First-principles data

gas-phase reaction WCl5(NCMe) → WCl5 + MeCN, NCMe: acetonitrile
functional: a collision-limit estimate on r²SCAN-D4//PBE0-D3(BJ)
remark: not checked against measurements; spin-orbit coupling is treated only roughly
maximum possible log10 k∞ at 200 °C, k∞ in s⁻¹: 8.8
maximum possible log10 k∞ at 300 °C, k∞ in s⁻¹: 10.3
maximum possible log10 k∞ at 400 °C, k∞ in s⁻¹: 11.3

reaction IrF6* + H* → IrF5* + HF* on Si-terminated IrSi(011) (axes b < a < c) precovered with 10.2 H per nm², periodic surface cell of 1.57 square nanometres
functional: harmonic transition-state theory on rev-vdW-DF2
remark: this method missed its lab check on clean surfaces' barriers; the barrier may be too low, as DFT didn't follow the whole path; DFT didn't follow the whole path; may be too fast, as any rise to the separated fragments isn't counted; further bonds break past the saddle
log10 of the forward rate constant in site⁻¹ s⁻¹ at 200 °C and unit coverages: -3.1
log10 of the forward rate constant in site⁻¹ s⁻¹ at 300 °C and unit coverages: 0.0
log10 of the forward rate constant in site⁻¹ s⁻¹ at 400 °C and unit coverages: 2.1

bare MgO(100) surface, ordered monolayer of the alcohol C4H10O (R-OH → RO* + H*, R = butyl, H* on a surface anion), molecules packed at 3.79 per nm², 1 to a cell
functional: optB88-vdW on rev-vdW-DF2 geometries
remark: this kind of calculation missed its lab check; such changes were mostly too negative; protons moved, so the layer isn't quite the equation's product
change in work function after coating, taken as the vacuum-level step with band bending neglected: -0.38 eV

monoclinic ZrO2, point defect Sr_Zr, spin-polarized, total moment 1 μB at charge state +1 and 0 μB at charge state 0
functional: DD-r²SCAN
remark: the same atoms are lower as another defect; such barriers missed their lab check, and real ones can be far lower
classical electron capture barrier at charge +1 from the configuration coordinate diagram: 2.29 eV

(111)-oriented polar orthorhombic HfO2 (space group Pca2_1) between short-circuited (0001)-oriented ruthenium electrodes, 6 cation planes thick, hcp Ru strained to fit the film, abrupt single-domain model, polarization counted from cubic fluorite, with 1/2 O removed for each outermost cation at its top interface, polarized toward the top interface
functional: r²SCAN+rVV10
remark: not checked against measurements; includes any change in the interface's reconstruction
formation energy of the O-deficient interface from the stoichiometric one, referenced to O2 at 0 K without correction: 3.90 eV per O removed

monoclinic HfO2 [P21/c], Pd on Hf's site, charge +1, spin 1/2, about C1 symmetry, nucleus: O with 3 Hf at 2.03 to 2.16 Å, 2.94 Å from the atom with the most spin
functional: DD-PBE0 on HSE06 geometries
¹⁷O A_iso: -3.99 MHz
anisotropic ¹⁷O hyperfine coupling constant b (A∥ = a + 2b): -5.19 MHz
nuclear quadrupole coupling constant of ¹⁷O: -1.13 MHz
spin-up minus spin-down electron count in the atom's Voronoi cell: 0.029 electrons

rhombohedral AlLaO3 [R-3c], point defect W_i
functional: DD-RSH-CAM
d_min(W–O), q = +2: 1.96 angstrom
d_min(W–O), q = +1: 2.04 angstrom
d_min(W–O), q = 0: 2.06 angstrom
d_min(W–O), q = -1: 2.13 angstrom
d_min(W–O), q = -2: 2.21 angstrom

reaction Mo((CH3)3CN)2Cl2* + B* → Mo((CH3)3CN)2Cl* + BCl* on Mo(110) precovered with 24.0 B per nm², periodic surface cell of 1.75 square nanometres
functional: harmonic transition-state theory on rev-vdW-DF2
remark: this method missed its lab check on clean surfaces' barriers; an adsorbed state may be short-lived; the barrier may be far too high, as the path may not begin at the reactant's lowest pose; the search may have missed a lower arrangement of the layer; may be too fast, as any rise to the separated fragments isn't counted
log10 of the forward rate constant in site⁻¹ s⁻¹ at 200 °C and unit coverages: -16.1
log10 of the forward rate constant in site⁻¹ s⁻¹ at 300 °C and unit coverages: -10.4
log10 of the forward rate constant in site⁻¹ s⁻¹ at 400 °C and unit coverages: -6.5